Computed values

crystal & space group & system & theory & remark & result \\
\hline
BaCu3S3 & R-3 & neutral S-on-Cu antisite, 28-atom cell, from the pure elements & optPBE-vdW & doubtful: it includes the strain energy of another functional's geometry & formation enthalpy 1.75 eV \\
(10$\bar{1}$1) Au$_{3}$AgSn$_{3}$ surface & R$\bar{3}$, rhombohedral & 12.9 Å slab & hybrid DFT (HSE06) & - & theoretical band gap E$_{g}$ 0.00 eV \\
(11$\bar{2}$0) InGa$_{3}$BP$_{5}$ surface & R3m, rhombohedral & 7.6 Å slab & hybrid DFT (HSE06) & - & theoretical min. direct gap 1.918 eV \\
Pt$_{3}$Te$_{8}$ & R$\bar{3}$, rhombohedral & H$_{\mathrm{i}}^{×}$, 33 atoms/cell & DFT (r2SCAN) & - & mean density of states in a window of roughly ±0.4 eV centred on E$_{F}$ 0.424 states/eV per atom \\
EuIrSn2 & Cmcm & (001) surface, 11.2 Å film & hybrid DFT (HSE06) & - & theoretical band gap E$_{g}$ 0.00 eV \\
wolframite-type MgWO$_{4}$ & P2/c, monoclinic & La$_{\mathrm{W}}$, 1 out of 8 & DFT (r2SCAN) & doubtful: the cell isn't fully relaxed & net spin magnetic moment per cell 3 Bohr magnetons; maximum spin magnetic moment on a single atom 0.738 Bohr magnetons \\
(010) AgGe$_{2}$As$_{3}$ surface & Cc, monoclinic & 18.3 Å slab & vdW-DF-cx & doubtful: it includes the strain energy of another functional's geometry & surface energy γ 0.69 J m⁻² \\
Cu$_{2}$Ti$_{3}$O$_{8}$ & C2/m, monoclinic & Sb$_{\mathrm{Ti}}$ (site 1 of 2), 1 out of 6 & WC & not the ground state; doubtful: it includes the strain energy of another functional's geometry & substitutional energy 5.74 eV \\